DFT results

In experiments on Ta (Im-3m), the vacancy formation energy is 2.8 eV (monovacancy formation enthalpy, positron annihilation). At the spline MEAM (force field) level, a neutral V_Ta center in bcc Ta (32-atom supercell, referenced to the pure elements) shows a formation enthalpy of 1.89 eV.

In experiments on Cu (Fm-3m), the mean surface energy is 1.65 J/m² (solid-vapour). According to PBEsol, the (0001) surface of hcp Cu (8.2 Å thick layer) has a γ_surf of 1.60 J/m2.

According to r2SCAN, BiFe2V2Sb (space group P-4m2) has a mean atomic volume of 16.4 Å³/atom.

According to PBEsol, the (10-10) surface of ZnCdMgTe3 (space group P6_3mc) (3.9 Å thick layer) has an E_vac − E_VBM of 5.40 eV.

At the LDA level, a two-dimensional crystal of SnZnBr6 (space group R3) (3-layer) (remark: doubtful) shows an E_vac − E_CBM of 5.55 eV.

At the GLLB-SC level, a two-dimensional crystal of SnGeBi4Te8 (space group C2/m) (layer count 1) shows a conduction-band effective mass of 0.12 m_e.

According to rev-vdW-DF2, a P_Se center (site 1 of 3) in VMoSSe3 (space group P3m1) (16.7% P doping, -1% biaxial strain in the (0001) plane) has a density of states within about 0.4 eV of the Fermi energy of 0.246 states/eV per atom, a spin polarization P close to the Fermi level of -14.38 %, a net spin magnetisation per cell of 0.589 μ_B and a largest local magnetic moment (spin contribution) of 0.538 μ_B.

According to PBEsol, a neutral Nb_V center in VNb2Si6 (space group C222) (36-atom supercell, referenced to the pure elements) has a formation enthalpy of -0.32 eV.